{"formula": "zinc-blende indium monophosphide", "sg": "F-43m", "case": "vacancy-O pair (V(In)–O(P)), q = -2", "xc": "DFT (r2SCAN)", "remark": "such values missed their lab check, which had only other elements; one k-point can split like atoms by about 0.3 eV", "In 3d core-electron binding energy shift ΔCEBE referenced to defect-free bulk (initial-state model, mean of 3 atoms at a distance of 2.8 Å from the defect centre) [eV]": 0.01, "P 2p core-electron binding energy shift ΔCEBE referenced to defect-free bulk (initial-state model, mean of 3 atoms at a distance of 3.1 Å from the defect centre) [eV]": -1.01, "In 3d core-electron binding energy shift ΔCEBE referenced to defect-free bulk (initial-state model, mean of 6 atoms at a distance of 4.3 Å from the defect centre) [eV]": -0.63, "P 2p core-electron binding energy shift ΔCEBE referenced to defect-free bulk (initial-state model, mean of 3 atoms at a distance of 5.0 Å from the defect centre) [eV]": -0.34, "In 3d core-electron binding energy shift ΔCEBE referenced to defect-free bulk (initial-state model, mean of 2 atoms at a distance of 5.4 Å from the defect centre) [eV]": -0.63}
{"formula": "cubic indium sesquioxide", "case": "Si-Al pair (Si(In)–Al(In)), charge state +1, on the In site with 6 O neighbors at 2.18 Å and the In site with 6 O neighbors at 2.13–2.23 Å", "xc": "DFT (r2SCAN)", "remark": "such values missed their lab check, which had only other elements", "initial-state In 3d core-level binding energy shift relative to the pristine crystal for an atom 2.7 Å from the defect center [eV]": 0.31, "initial-state In 3d core-level binding energy shift relative to the pristine crystal for an atom 3.4 Å from the defect center [eV]": 0.48, "initial-state In 3d core-level binding energy shift relative to the pristine crystal for an atom 4.1 Å from the defect center [eV]": 0.48, "In 3d core-electron binding energy shift ΔCEBE referenced to defect-free bulk (initial-state model, mean of 2 atoms at a distance of 4.4 Å from the defect centre) [eV]": 0.28, "initial-state In 3d core-level binding energy shift relative to the pristine crystal for an atom 4.9 Å from the defect center [eV]": 0.63, "initial-state In 3d core-level binding energy shift relative to the pristine crystal for an atom 5.1 Å from the defect center [eV]": 0.23}